Mg2ZnHgTe4 (Pm) was studied in HSE, where its electron effective mass equals 0.14 electron masses. monoclinic As2S2Se (P2_1/c) was studied in GLLB-SC, where its electron effective mass equals 0.60 electron masses. Within r2SCAN+D3(BJ), monoclinic Sr2SI2 (C2/m) (remark: doubtful) is found to have an electron effective mass of 0.80 electron masses. rhombohedral CoO8Cl2 (R-3) was studied in HISS (remark: doubtful: differences from other cells or methods may come from unequal k-meshes, smearings or other settings), where its electron effective mass equals 9.00 electron masses. monoclinic scandium telluride Sc2Te3 (P2_1/m) was studied in r²SCAN, where its electron effective mass equals 0.64 electron masses. Within optB88-vdW, monoclinic HfTeSe4 (C2/m) is found to have an electron effective mass of 0.11 electron masses. Within TASK, monoclinic TlAsP2Se6 (P2_1) is found to have an electron effective mass of 0.68 electron masses. A sheet of Nb2Mo2O11 (R-3m) (2 layers) was studied in GGA-PBEsol, where its electron effective mass equals 0.53 electron masses. Within LMBJ, monoclinic SrCa3Ge2S8 (C2) is found to have an electron effective mass of 0.66 electron masses. LiAgSb2O4 (Pm) was studied in SOGGA, where its electron effective mass equals 1.09 electron masses. monoclinic Cd4HgS3Te2 (Cm) was studied in BLYP (remark: doubtful: the gap is so narrow that the bands may be inverted), where its electron effective mass equals 0.05 electron masses. Within r2SCAN+D3(BJ), tetragonal LaOAt (P4/nmm) is found to have an electron effective mass of 0.88 electron masses.